First-principles data

* the reaction Ni(CH3C(O)CHC(CH2)O)* → Ni* + CH3C(O)CHC(CH2)O* on Al-terminated NiAl(100): r2SCAN+rVV10//rev-vdW-DF2 (remark: this method puts whole depositions too far uphill) reaction energy with each species adsorbed separately -0.26 eV
* rutile TiO2 (space group P4_2/mnm), Re(Ti), net spin 1 μB at charge +2 and 2 μB at charge +1, in a metastable form at charge +1: HSE06 (remark: depends on the cell's size) (2+/1+) defect level above the top of the valence band 2.23 eV, (2+/1+) defect level below the bottom of the conduction band 1.19 eV
* α-cristobalite SiO2(101) with 4.9 single silanols per nm², band of the scissor of CH2 bonded to C and Mo (one mode per cell) at the reacting site after the step O-MoCl4* + AlEt3 → O-MoEtCl3* + AlEt2Cl (earlier: MoCl5 binds at O-H and loses Cl as HCl), 1.6 nm² cell: rev-vdW-DF2 (remark: such values missed their lab check in r2SCAN+rVV10; the product may have lower forms) harmonic wavenumber 1387 cm-1
* alpha-Al2O3, (C(Al)–Y(Al)) defect complex, charge -1, C1 symmetry: PBEsol at r2SCAN's lattice (remark: the structure may be metastable in r2SCAN) mean separation of the defect's carbon atom from 2 neighbouring oxygen atoms 1.470 Å
* In-Ga-O in the amorphous phase (In:Ga at. ratio 3:1), O atom (bonded to 2 In and 1 Ga; 2.80 Å from the defect) at an O vacancy holding one H (charge -1; as H on metal; the missing O was bonded to 2 In and 2 Ga; nearest metals Ga at 1.8 Å, In at 2.3 Å, In at 2.6 Å, Ga at 3.4 Å and Ga at 3.5 Å): r2SCAN (remark: not checked against measurements; a learned potential made the glass; the structure isn't a minimum in HSE06; it may ionize in a larger cell; metals trap two of the electrons, and in HSE06 such forms are almost never as stable as charge +1; includes a lasting rearrangement of the glass; without the cell's charged background, about 0.2 eV higher per unit of positive charge; with the core hole its sign may differ) initial-state O 1s core-level binding energy shift relative to the O average in the defect-free film -0.22 eV, initial-state ΔBE(O 1s) vs. the same atom without the defect -0.12 eV
* oxygen vacancy (V_O) in the vicinity of the β-Ga2O3(-201)/amorphous SiO2 interface, 6.1 Å into the β-Ga2O3 from interface 1, total charge 0, reaction: the O vacancy + H2 → 2 H on its cations: r2SCAN + transition-state theory with a kT/h prefactor (remark: one path at one site in one model; the H2 is bound to the site; not checked against measurements) common logarithm of the zero-point-corrected back-reaction rate in s⁻¹ at 125 °C -7.4, common logarithm of the zero-point-corrected back-reaction rate in s⁻¹ at 400 °C 1.1
* Al1 As1 (space group F-43m), in tension along [210], other stresses relaxed: r2SCAN (remark: not checked against measurements) engineering tensile strain at peak stress 27.5 %
* missing O atom near the interface of amorphous La2O3 with amorphous SiO2, 1.2 Å into the amorphous SiO2 from interface 1, total charge 0, reaction: Si-Si + HF → Si-F + H-Si: r2SCAN (remark: one path at one site in one model; may include a change elsewhere in the stack; not checked against measurements) initial-state energy relative to the isolated neutral site and gas-phase HF -0.59 eV, apparent activation energy relative to the separated neutral site and gas-phase HF 0.93 eV